DFT results

Crystal; Case; Functional; Shortest Ti-Ti distance in the cluster [angstrom]; Minimum distance to surface O atoms [angstrom]; Bader charge transfer from the cluster to the support (positive when the cluster loses electrons) [e]; μ_spin(cluster), Hirshfeld [μB]; Adhesion energy of the cluster to the support, without cluster relaxation energy (positive = attractive) [eV]
a 5-atom Ti cluster on bare monoclinic HfO2(-111); lowest heaped or upright form; r2SCAN+rVV10; 2.48; 2.02; 1.74; 0.2; 8.73